Computed values

According to HSE, a substitutional tungsten impurity (W(Si)) in elemental silicon (Si) (q = -1, 1 unpaired spin) (remark: from a small supercell, whose images affect the defect strongly) has a radial distance R of the 4 nearest Si atoms from W of 2.40 Å.